the fluorine-on-oxygen substitutional defect in InGaZnO4 (amorphous, low density, 5.53 g/cm³) (O site with Zn–O bonds of 2.07 and 2.17 Å and In–O bonds of 2.09 and 2.15 Å before substitution) was studied in HSE06 (remark: a learned potential made the glass; not checked against measurements; one site in one model), where its reaction energy of filling the O vacancy (negative if favourable) (from ½F2, charge 0 when empty and +1 when filled, Fermi level at the conduction band minimum) equals -4.11 eV and its reaction energy of filling the O vacancy (negative if favourable) (from ½F2, charge +2 when empty and +1 when filled, Fermi level at the conduction band minimum) equals -4.40 eV.

Within ωB97M(2)//PBE0-D3(BJ), the gas-phase reaction Pb(OiPr)2 → Pb(OH)(OiPr) + propene (remark: not checked against measurements) is found to have a reaction enthalpy at 298 K of 62.3 kJ/mol.